Calculated properties

ωB97X-D3(BJ) gives the gas-phase proton-transfer reaction In(OH)Cl2 + H2O → In(OH)2Cl + HCl an In–Cl bond distance (reacting bond, first reactant) of 2.28 angstrom, a Mayer bond order (MBO) of the reactive In–Cl bond in the first reactant of 1.05, a Hirshfeld stockholder charge of the first reactant's indium atom of 0.72 e, a H–O bond length (reacting bond, second reactant) of 0.96 angstrom and a Mayer bond order of the second reactant's reacting hydrogen–oxygen bond of 1.00.